Computed values

1. monoclinic Na3Dy2TmTe6 (space group C2/m): r²SCAN+rVV10 electron band mass 0.45 m0
2. triclinic C15H12F2O2 (space group P-1): r²SCAN+rVV10 electron band mass 12.00 m0
3. monoclinic Ag2CdSiTeS3 (space group Cm): r2SCAN meta-GGA electron band mass 0.20 m0
4. rhombohedral Ag3TeSe3Br (space group R3m): r²SCAN+rVV10 electron band mass 0.25 m0